Calculated properties

When Sc substituting for Ti in TiCr2 (Fd-3m) (1 in 8) is calculated with HSE06 hybrid DFT, the mean density of states in a window of roughly ±0.4 eV centred on EF is 0.451 states/eV per atom.
When Sn3SiO8 (Immm) is calculated with DFT (PBEsol), the ρ_calc is 6.397 g/cm^3, the average nearest-neighbour interatomic distance is 1.905 Å, the unit-cell parameter a is 6.168 Å, the length of lattice vector b is 6.558 Å, the lattice parameter c is 6.574 Å and the average distance between Si and its 6 nearest neighbours is 1.844 Å.